First-principles data

Au4CuBi4 [I-42m]
functional: vdW-DF3-opt1
electronic density of states near the Fermi level (within about 0.2 eV): 0.474 states/eV per atom

Nb4W5 [I4/mmm], +3.6% uniaxial strain along [110]
functional: HSE06
electronic density of states near the Fermi level (within about 0.2 eV): 0.498 states/eV per atom
E_strain: 12.15 meV per atom
uniaxial stress σ (positive in tension): 7.114 GPa